First-principles data

Mo(CH2CHCH2)3(a) → Mo(CH2CHCH2)2(a) + CH2CHCH2(a) on the molybdenum (110) surface
functional: harmonic transition-state theory on RPBE//rev-vdW-DF2
lg(k_fwd/s⁻¹) at 200 °C: 12.0
lg(k_fwd/s⁻¹) at 300 °C: 12.1
lg(k_fwd/s⁻¹) at 400 °C: 12.2
log10 of the reverse rate constant in s⁻¹ at 300 °C, per site at unit coverages: 3.2

carbon-depositing step CCCC* → CCC* + C* on mixed aluminum/iridium-terminated IrAl(110)
functional: RPBE//rev-vdW-DF2
remark: not checked against measurements
energy of reaction with all species adsorbed separately: 0.88 eV

5-atom Co nucleus on a Ru(0001) substrate, lowest-lying isomer found, unreacted with the support
functional: RPBE
remark: the same calculation in r2SCAN+rVV10 missed its lab check
−E_form per atom of the adsorbed cluster, relative to isolated adatoms (positive = stable): 0.33 eV
detachment energy of one atom to an isolated adatom: 0.64 eV
formation energy per atom relative to the bulk metal: 0.48 eV
cohesive energy per atom of the adsorbed cluster, including its bonding to the surface, vs. free atoms (positive = bound): 3.87 eV
fragmentation energy, N → 3 + 2 atoms, both fragments adsorbed: 0.79 eV

gaseous SiPhCl3
functional: PBE0-D3(BJ)
R(Si-C), central atom-ligand: 1.843 Å
R(Si-Cl), central atom-ligand: 2.040 Å
IAO charge on the central Si: 1.14 e
q(Si) of the central atom from Bader analysis: 2.92 e

non-crystalline SiO2 with 4.1 surface OH groups per square nanometer, RuO4 adsorbed on a full inhibitor layer of butylphosphonic acid (bound by BuPO3H2 + OH* → PC4H10O3* + H2O; 3.4 per nm²), less one molecule per cell,, 1.45 nm² periodic slab model
functional: HSE06-D3(BJ)//r2SCAN+rVV10
remark: not checked against measurements; one patch of a glass that a learned potential made; the slab has a lower form
molecular adsorption energy, E(surface + molecule) − E(surface) − E(molecule): -0.69 eV

gas-phase reaction InMe2(SiH3) → InMe2 + SiH3
functional: a collision-limit estimate on ωB97M(2)//PBE0-D3(BJ)
remark: not checked against measurements
maximum possible log10 k∞ at 200 °C, k∞ in s⁻¹: -11.7
maximum possible log10 k∞ at 300 °C, k∞ in s⁻¹: -6.6
maximum possible log10 k∞ at 400 °C, k∞ in s⁻¹: -3.1

m-ZrO2 (-111) slab in vacuum (P21/c, 5 cation layers), under -1.5% biaxial strain, clean surfaces
functional: LDA on r2SCAN+rVV10 geometries
remark: not checked against measurements
surface energy per unit area (mean of both faces, relative to the equally strained crystal): 1.25 J/m^2
energy with respect to strain-free monoclinic bulk (P21/c): 328.7 meV per cation
E_rel of the parent bulk at equal strain (ref. unstrained bulk m-phase, P21/c): -5.9 meV per cation
absolute vacuum-level difference between the two surfaces: 0.00 eV

YAP (yttrium monoaluminate)
functional: PBEsol
static dielectric constant ε0 (at 0 K): 17.0

gas-phase dissociation Mo(tBu)F5⁻ → Mo(tBu)F4⁻ + F
functional: ωB97M-V//ωB97X-D3(BJ)
remark: not checked against measurements
ΔE of dissociation at 0 K: 3.94 eV

interstitial H in amorphous In-Zn-O with an In/Zn atomic ratio of 1/3, average of all samples
functional: DD-PBE0 + transition-state theory with r2SCAN prefactors
remark: a learned potential made the glass; the activation energy is too high, to judge by measurements
log10 defect diffusivity (cm²/s), 100 °C, EF at conduction band minimum, trapping at q = -1: -19.0
log10 defect diffusivity (cm²/s), 200 °C, EF at conduction band minimum, trapping at q = -1: -15.2
log10 defect diffusivity (cm²/s), 300 °C, EF at conduction band minimum, trapping at q = -1: -12.7
log10 defect diffusivity (cm²/s), 400 °C, EF at conduction band minimum, trapping at q = -1: -11.0

hydroxylated monoclinic HfO2(-111), with 2.3 terminal OH and 2.3 bridging OH per nm², band of the antisymmetric Hf-O stretch of O bonded to three Hf (mixed with the bend of OH bonded to two Hf; skeletal bend at Hf bonded to seven O; one mode per cell) at the reacting site after the step O-HfCl3* + H2O → O-HfCl2(OH)* + HCl (earlier: HfCl4 binds at O-H and loses Cl as HCl), 1.3 nm² cell
functional: PBEsol
remark: not checked against measurements; the product may have lower forms
IR band intensity per simulation cell (electric field along the surface normal): 62 km/mol

aqueous equilibrium [Sc(H2O)7]³⁺ + Cl⁻ ⇌ [ScCl(H2O)7]²⁺
functional: DLPNO-CCSD(T)/CBS//B3LYP-D4 plus ωB97M-V/SMD solvation with no outer waters
remark: the same calculation in ωB97M-V/SMD missed its lab check; the method's mean absolute error on like measurements is 9.5 log units
log K for binding at 25 °C: 6.9

HfO2-on-GaN heterostructure with (0001) substrate orientation, Hf atom (bonded to 8 O at 2.09 to 2.74 Å; 3.0 Å into the amorphous HfO2 from the interface at the N face (000-1) of GaN) in a stack
functional: PBEsol ΔSCF on HSE06 geometries
remark: atoms' shifts narrowly missed their lab check; one small model of the interface; the frozen core made Hf's shifts 21% too large in test molecules
ΔBE(Hf 4f) vs. the amorphous HfO2 interior mean: 0.60 eV
initial-state contribution to the Hf 4f core-level shift relative to the mean line inside the amorphous HfO2: 0.67 eV
electronic relaxation contribution to the Hf 4f BE shift from the average over interior hafnium atoms of the amorphous HfO2: -0.07 eV

polar orthorhombic (Pca21) ZrO2 with Sc on 6.25% of the cation sites and Ta on 6.25% of the cation sites, stress-free, one quasi-random Zr28Sc2Ta2O64 cell
functional: r2SCAN+rVV10
average dynamical charge of Sc, Born (transverse): 4.06 e
average dynamical charge of Zr, Born (transverse): 5.38 e
average dynamical charge of Ta, Born (transverse): 6.28 e
average dynamical charge of O, Born (transverse): -2.68 e

the Al adatom on Al-terminated CsCl-type NiAl(111), ideal cut, lowest-energy termination
functional: RPBE
remark: the same calculation in r2SCAN missed its lab check on pure metals' adatoms; this ideal face wouldn't be stable in equilibrium
migration energy: 0.62 eV
activation energy for diffusion (formation + migration), stoichiometric crystal at 300 °C: 1.06 eV

H-terminated Si(001)-(2×1) under +1.5% in-plane strain, reaction H* + H* → H2(g) (recombinative desorption) at neighbouring atoms of two dimers in one row (Si-H and Si-H), 2.44 nm² simulation cell
functional: ωB97M-V//r2SCAN+rVV10
remark: r2SCAN+rVV10 missed its lab check on barriers
ΔE‡: 2.86 eV
reverse activation barrier measured from the adsorbed final state: 0.23 eV
effective energy barrier including the desorption step (largest climb from any state to any later state): 2.86 eV

amorphous indium gallium oxide with an atomic In:Ga ratio of 2:1, O atom (bonded to 1 In and 2 Ga; to 1 In and 3 Ga without the defect; 1.83 Å from the defect) at an O vacancy (charge +2; the missing O was bonded to 1 In and 2 Ga; nearest metals Ga at 2.1 Å, In at 2.4 Å, Ga at 2.6 Å, In at 3.3 Å and In at 3.3 Å)
functional: LAK on r2SCAN geometries
remark: such values missed their lab check; a learned potential made the glass; the sign means little, as η is near 1
C_Q (e²qQ/h) of ¹⁷O: -3.72 MHz

tetragonal (P42/nmc) ZrO2 with Mg on 3.12% of the cation sites and compensating vacancies on 1.56% of the O sites, clamped to the polar phase's (111) plane at 0% biaxial strain, in its own lowest orientation, one quasi-random Zr31MgO63 cell
functional: PBEsol
remark: not checked against measurements
shortest pseudocubic lattice parameter: 5.071 Å
length of the middle pseudocubic axis: 5.072 Å
longest pseudocubic axis: 5.174 Å

AlCl2I adsorbed on Al-terminated γ-TiAl(110)
functional: rev-vdW-DF2
remark: some starts fell apart, so it may be short-lived
vibrational zero-point energy change accompanying adsorption: 0.01 eV
adsorbate net charge from Bader charge analysis: -1.31 e
Δφ on adsorption at 1.37 nm² per adsorbate: 0.42 eV
ω_max of the adsorbate (harmonic): 336 1/cm

polar orthorhombic (Pca21) HfO2 with Y on 6.25% of the cation sites, compensating vacancies on 1.56% of the O sites and uncompensated vacancies on 1.56% of the O sites, stress-free, one quasi-random Hf30Y2O62 cell, uniform polarization reversal through the tetragonal structure
functional: r2SCAN+rVV10
saddle-point volume per cation site: 33.38 Å³
calculated bandgap (at the transition state): 1.60 eV

Ag-substituted Σ5 (310)[001] STGB (Ru site) of CsCl-type RuAl, 3.55 solutes per nm² of boundary
functional: r2SCAN + Landauer transport
remark: this method missed its lab check on pure metals' clean boundaries; the solute hardly binds there; the solute's site lies off the boundary plane; may not be converged
RA_doped − RA_clean: -0.2 fΩ m²
ASR (area-specific resistance): 2.19 fΩ m²
mean probability of electron backscattering at the interface: 74.1 %
Landauer G/A: 0.3384 ×10¹⁵ S/m²

As2Se3 (C2/m), La on As's site, on the 4i site with 3 Se neighbours at a mean 2.47 Å
functional: r2SCAN+rVV10
nearest-neighbour distance dNN of La (neighbour: Se), charge 0: 3.02 Å
Δr(La) from the lattice site, q = 0: 0.99 Å

isolated Fe⁰–Te⁰ atom pair, lowest state found, E(AB) − E(A) − E(B)
functional: scalar-relativistic ωB97M-V
remark: not checked against measurements
interaction energy ΔE_int at 2.2 Å: -1.827 eV

SiC (carborundum) (F-43m, no. 216), shear displacement of 1/2[1-10] across the (111) slip plane, shuffle-type slip, interplanar direction compressed by 3%, energy counted with the work against the fixed normal stress
functional: HSE06 on r2SCAN geometries
remark: not checked against measurements
γus (normal and lateral relaxation): 3831 mJ/m²